Calculated properties

- Ta₆WN₇ (tantalum tungsten nitride) [P6̄, hexagonal], (415̄0) surface plane: r2SCAN surface formation energy 3.1 J/m^2
- Mn6Sn2B [P-62m]: r2SCAN atomic volume 15 Å³ per atom
- ZrCoSi (zirconium cobalt silicide) [Pnma, orthorhombic]: r2SCAN calculated density 6.68 g cm⁻³, energy above the convex hull of competing phases -37 meV/atom, crystal binding energy relative to isolated atoms 5.84 eV per atom, DOS at E_F 0.45 per eV per atom
- IrPd12Cu7Au12 [Pm-3m]: r2SCAN E_form -0.1 eV per atom
- NbS [I41md]: r2SCAN magnetization M 0.0 Bohr magnetons per atom
- Sr₃CaZrO₆ (strontium calcium zirconium oxide) [R3̄c, rhombohedral], (101̄1) surface plane: r2SCAN surface formation energy 1.1 J/m^2
- Na₂TeO₄ [Pbam, orthorhombic], ion: Cu, by: interstitial, directions: 1: HSE06 (on a learned potential's structures, which DFT didn't relax again where its forces were small, with any size correction from that potential's own relaxations, and in HSE06's lattice) (remark: here with no correction for the supercell's size) HSE06 migration barrier of interstitial Cu along the lowest-energy path 0.55 eV
- ZnHf2O5 [Cmcm]: HSE06 calculated minimum direct band gap 5.76 eV
- La19Ni11O40 [P1]: r2SCAN+U (remark: the magnetic order is undecided) magnetization M 0.1 Bohr magnetons per atom
- BaTi₃O₇ (barium titanium oxide) [C2/c, monoclinic]: r2SCAN modulus of elasticity in shear 59 GPa, Young's modulus 153 GPa
- TaMo₅N₉ (tantalum molybdenum nitride) [Cm, monoclinic], (100) surface plane: r2SCAN surface formation energy 2.2 J/m^2
- CsAlTh₂Ti₂O₁₀ [P2₁/c, monoclinic]: HSE06 calculated minimum direct band gap 4.80 eV